Calculations on In2AuBi (F-43m) with PBE yield a lowest optical phonon at the zone centre (negative if imaginary) of 38.05 cm⁻¹.